Computed values

TPSS gives Si<sub>4</sub>GeC<sub>3</sub> (space group P-43m, cubic) (remark: doubtful) a D(E) averaged from about 0.4 eV below to about 0.4 eV above E<sub>F</sub> of 0.111 states/eV per atom.

rev-vdW-DF2 predicts that a neutral vacant nitrogen site (next to 3 Al and 3 Sc) in Sc<sub>3</sub>GaAl<sub>4</sub>N<sub>8</sub> (space group R-3m, rhombohedral) (32-atom cell, chemical potentials of the pure elements) (remark: doubtful: it includes the strain energy of another functional's geometry) has an E<sub>form</sub> of 4.36 eV.

LDA predicts that the YB<sub>6</sub>(111) surface (space group Pm-3m, cubic) (9.3 Å thick film) has an E<sub>vac</sub> − E<sub>F</sub> of 4.63 eV. Measurements on YB6 (Pm-3m) find a work function of 2.22 eV (thermionic emission).

r2SCAN+D3(BJ) gives a (10-10) thin film of ScCuSi (thickness ≈ 11 Å, indices referred to the ordered cell, Cd substituted for the outermost Sc) a calculated energy gap of 0.00 eV.

RPBE predicts that a neutral vacant potassium site in K<sub>2</sub>TaNbO<sub>6</sub> (space group Fm-3m, cubic) (40-atom cell, chemical potentials of the pure elements) (remark: doubtful: it includes the strain energy of another functional's geometry) has an E<sub>form</sub> of 3.44 eV.

r2SCAN predicts that the Nb<sub>2</sub>O<sub>5</sub>(010) surface (space group Pmmn, orthorhombic) (19.3 Å thick film) has a VBM depth below vacuum of 6.07 eV. In the lab, Nb2O5 (phase not stated) shows an ionisation energy of 7.79 eV.

r2SCAN predicts that a neutral vacant fluorine site in Sc<sub>3</sub>C<sub>2</sub>F (space group P-3m1, trigonal) (simulation box of 24 atoms) (remark: doubtful: two programs disagree under PBEsol) has a net spin magnetisation per cell of 1 Bohr magnetons.

PBEsol gives a neutral Mg vacancy (site 4 of 4) in SrCa3Mg8 (space group P3m1) (36-atom cell, from the pure elements) an E<sub>form</sub> of 1.05 eV.

MACE-MPA-0+D3(BJ) (machine-learned potential) gives ordered Mg<sub>0.5</sub>Cd<sub>0.5</sub>Cl<sub>2</sub> (space group C2/m, monoclinic) a lowest optical phonon frequency at Γ (imaginary shown as negative) of 69.84 cm⁻¹.

PET-OMat-S (machine-learned potential) predicts that a neutral vacant tin site in ScLiSn (space group F-43m, cubic) (24-atom cell, chemical potentials of the pure elements) has an E<sub>form</sub> of 3.28 eV.

HSE06@PBE predicts that Tl<sub>3</sub>AsSe<sub>3</sub> (space group R3m, rhombohedral) has a calculated energy gap of 0.71 eV. As measured, it has a band gap of 1.3 eV.

PBEsol predicts that the LiBe<sub>2</sub>PbGe(100) surface (space group P4/nmm, tetragonal) (7.9 Å thick film) (remark: doubtful: it includes the strain energy of another functional's geometry) has a surface energy per unit area of 0.48 J/m².

LDA gives CsKH<sub>6</sub>SnO<sub>6</sub> (space group R3, rhombohedral) (remark: doubtful) a hole conductivity effective mass (directional harmonic mean) of 2.633 mₑ.

PET-OMat-S (machine-learned potential) predicts that CoNiSi<sub>2</sub> (space group Pmm2, orthorhombic) has a volume of 11.4 Å³ per atom.

SevenNet-l3i5+D3(BJ) (machine-learned potential) gives the (010) surface of CdZn2O3 (space group Imm2) (15.0 Å film) a surface energy per unit area of 1.14 J/m².

PBE predicts that the trigonal Te(0001) surface (7.9 Å thick film) has an E<sub>vac</sub> − E<sub>F</sub> of 4.57 eV. In the lab, Te (A8, P3121) shows a work function of 4.76 eV (photoelectric).

PBEsol gives a neutral vacant yttrium site in InYAl<sub>2</sub>N<sub>4</sub> (space group P-42m, tetragonal) (simulation box of 32 atoms) a net spin magnetisation per cell of 3.001 Bohr magnetons and a highest spin moment of any atom of 0.427 Bohr magnetons.

SevenNet-0+D3(BJ) (machine-learned potential) predicts that the ordered Ge<sub>0.5</sub>Si<sub>0.5</sub>O<sub>2</sub>(100) surface (space group Pmn2<sub>1</sub>, orthorhombic) (8.4 Å thick film) has a surface energy per unit area of 2.32 J/m².

PBE gives the HgSnCO(11-20) surface (space group R3m, rhombohedral) (14.5 Å thick film) an electron affinity (EA) of 5.07 eV.

PBE gives the MgCu<sub>2</sub>SnSe<sub>4</sub>(100) surface (space group C2/m, monoclinic) (19.0 Å thick film) an E<sub>vac</sub> − E<sub>F</sub> of 5.37 eV.

PBEsol+D3 gives a zinc atom occupying an aluminum lattice site (next to 4 As) in ordered AlP<sub>0.5</sub>As<sub>0.5</sub> (space group R3m, rhombohedral) (on 1 of 16 sublattice sites) (remark: doubtful: it includes the strain energy of another functional's geometry) a substitutional energy of 1.16 eV.

PBEsol gives a sheet of SnSeTe a D(E) averaged from about 0.4 eV below to about 0.4 eV above E<sub>F</sub> of 0.365 states/eV per atom.

PBEsol predicts that neutral hydrogen in an interstitial position in MoB<sub>4</sub> (space group Immm, orthorhombic) (simulation box of 40 atoms) has a displacement d<sub>max</sub> of the most displaced host atom of 0.090 Å.

PBEsol gives Ti<sub>3</sub>N<sub>2</sub> (space group R-3c, rhombohedral) a D(E) averaged from about 0.2 eV below to about 0.2 eV above E<sub>F</sub> of 0.416 states/eV per atom.